crystal, space group, case, functional, remark, E_surf [J/m^2]
(110)-oriented monoclinic CuBi3O6 surface, P2/m, 9.5 Å thick film, vdW-DF3-opt2, doubtful: it includes the strain energy of another functional's geometry, 0.60
(010)-oriented monoclinic YAu6Al surface, C2/m, 10.8 Å thick film, DFT-PBEsol, -, 1.18
(11-20)-oriented rhombohedral CaCoNi2Ga4 surface, R-3m, 6.0 Å thick film, hybrid DFT (HSE06), doubtful: it includes the strain energy of another functional's geometry, 1.26
CsCl-type LaAg, Pm-3m, "(110) surface, 13.3 Å film", r2SCAN+SOC, -, 0.82
(101)-oriented tetragonal BaRh2Ge2 surface, I4/mmm, 7.9 Å thick film, DFT-PBEsol, -, 1.30
(001)-oriented monoclinic RbSiH3 surface, P21/m, 13.2 Å thick film, DFT (LDA), doubtful: it includes the strain energy of another functional's geometry, 0.27
(0001)-oriented trigonal SnTe2 surface, P-3m1, 5.7 Å thick film, hybrid DFT (HSE06), doubtful: it includes the strain energy of another functional's geometry, 0.01
(100)-oriented orthorhombic TiMn2Ga3 surface, Cmmm, 7.6 Å thick film, MACE-MPA-0 (machine-learned potential), -, 1.45
(100)-oriented monoclinic Ag2Al surface, C2/m, 19.8 Å thick film, EAM (force field), -, 1.07
La3Fe2N3P2, I4/mmm, "(100) surface, 7.5 Å film", DFT-PBEsol, -, 1.80
(001)-oriented β-CsBiS2 surface, -, 3.6 Å thick film, SCAN+rVV10, doubtful: it includes the strain energy of another functional's geometry, 0.32
(010)-oriented orthorhombic LiVF4 surface, Cmmm, 10.0 Å thick film, DFT-PBEsol, -, 0.10
(001)-oriented tetragonal ZnAs2 surface, P43212, 9.7 Å thick film, PET-OMAD-S (machine-learned potential), -, 0.41
(001)-oriented cubic SrPtGe surface, P213, 9.9 Å thick film, r2SCAN+D3(BJ)+SOC, -, 1.30
(010)-oriented monoclinic Cu2In2Sb surface, C2/m, 11.5 Å thick film, BEEF-vdW, doubtful: it includes the strain energy of another functional's geometry, 0.64
(110)-oriented tetragonal Ti2WNi surface, P4/mmm, 4.4 Å thick film, hybrid DFT (HSE06), doubtful: it includes the strain energy of another functional's geometry, 2.40
(11-20)-oriented hexagonal CaZnPH surface, P63mc, 4.0 Å thick film, BLYP, doubtful: it includes the strain energy of another functional's geometry, 0.55
(010)-oriented monoclinic Sn5S6 surface, C2/m, 16.9 Å thick film, r2SCAN+rVV10, -, 0.58
(110)-oriented tetragonal TiTaMoAl surface, P4mm, 4.6 Å thick film, rev-vdW-DF2, doubtful: it includes the strain energy of another functional's geometry, 2.32
(100)-oriented tetragonal ordered Cs0.5Rb0.5HCl2 surface, I422, 7.2 Å thick film, SG4, doubtful: it includes the strain energy of another functional's geometry, 0.07
(100)-oriented monoclinic ordered PdGe0.5Si0.5 surface, P21, 14.8 Å thick film, DFT-PBEsol, -, 0.84
(110)-oriented tetragonal PdAg4Zn5 surface, P4/mmm, 8.8 Å thick film, HSE12s, doubtful: it includes the strain energy of another functional's geometry, 0.95
Mg2AuGaSe4, I-42m, "(100) surface, 14.8 Å film", PET-OMat-S (machine-learned potential), -, 0.45
MgYSc4, P4/mmm, "(101) surface, 9.6 Å film", r2SCAN+D3(BJ)+SOC, doubtful: it includes the strain energy of another functional's geometry, 1.33
(010)-oriented monoclinic Cs2NH5 surface, Cm, 4.4 Å thick film, PET-MAD-S 1.6+D3(BJ) (machine-learned potential), -, 0.16
Ni4AgS8, F-43m, "(001) surface, 9.6 Å film", DFT-PBEsol, -, 0.35
(110)-oriented tetragonal ordered LaAs0.5Sb0.5 surface, P4/mmm, 9.4 Å thick film, PET-OMat-S (machine-learned potential), -, 0.49
(100)-oriented orthorhombic HfTi2O surface, Cmmm, 9.2 Å thick film, HSEsol+SOC, doubtful: it includes the strain energy of another functional's geometry, 2.20
(001)-oriented orthorhombic CoGa2Al6 surface, Immm, 12.4 Å thick film, hybrid DFT (HSE06), doubtful: it includes the strain energy of another functional's geometry, 0.96
(010)-oriented monoclinic NbCrTe5 surface, P21/m, 7.6 Å thick film, DFT (r2SCAN), -, 0.59
(100)-oriented orthorhombic K2PtSb2 surface, Cmcm, 13.8 Å thick film, r2SCAN+D3(BJ)-ATM, -, 0.30
CaMn4Ge6, I-42m, "(001) surface, 4.4 Å film", DFT-PBEsol, -, 1.52